Computed values

Within PET-OMAD-S (machine-learned potential), O6Pb2SnTi [R3m, no. 160] (under biaxial strain of -2% in the (0001) plane) is found to have a volume of 13 Å³/atom.